DFT results

Formula	Space group	System	Theory	Remark	m_e* [mₑ]
PbSiN2	P3m1, trigonal	-1% biaxial strain in the (0001) plane	PBE+D3(BJ)	doubtful	0.59
Li2CdNb2O7	I4/mmm, tetragonal	on the lattice of Li2SrNb2O7	GGA-PBE	-	0.45
B2CS	P3m1, trigonal	-	GGA-PBE	-	0.98
Y2Al3N5	R-3m, rhombohedral	-	GGA-PBE	-	0.35
Th2N2BrCl	P21/m, monoclinic	-3% biaxial strain in the (001) plane	GGA-PBEsol	-	0.59
SnWO5	I4mm, tetragonal	-	GGA-PBE	doubtful	0.98
Mg3ScGaO6	R3m, rhombohedral	+2.25% shear strain between [1-100] and [0001]	GGA-PBE	-	0.48
KBiGe2O6	I-42m	on the lattice of KBiHf2O6	r2SCAN meta-GGA	-	2.18
Ga5AlP6	P3m1, trigonal	-	GGA-PBE	-	0.17
K3LaI6	Fm-3m, cubic	-	vdW-DF-cx	doubtful	1.02
ZnPbSSe	P3m1, trigonal	-	TPSS	-	0.38
Te2MoO9	Cmmm, orthorhombic	-	r2SCAN meta-GGA	-	0.36
Al7As4Sb3	R3m, rhombohedral	-	DFT-LDA	doubtful	0.11
cubic K2TeBr6	Fm-3m	-	GGA-PBEsol	-	0.34
WMo3S3Se5	P3m1	-2.4% biaxial strain in the (0001) plane	PBE+D3(BJ)	doubtful: the gap is so narrow that the bands may be inverted	0.58
Mg2CdZnSe4	R-3m	-	mBJ	-	0.28